Calculated properties

DFT (r2SCAN) run on cubic TmAl₂ (space group Fd3̄m) finished: plasma energy ħω_p = 4.00 eV, root-mean-square Fermi velocity = 4.42 ×10⁵ m/s, ρλ = 15.2 ×10⁻¹⁶ Ω m²
DFT (r2SCAN) run on tetragonal La₈Ge₅S (space group I4̄) finished: plasma energy ħω_p = 1.55 eV, root-mean-square Fermi velocity = 2.00 ×10⁵ m/s, ρλ = 44.9 ×10⁻¹⁶ Ω m², lowest plasma frequency ωp = 1.47 eV, ωp,max = 1.59 eV, resistivity × MFP along the best axis = 43.8 ×10⁻¹⁶ Ω m²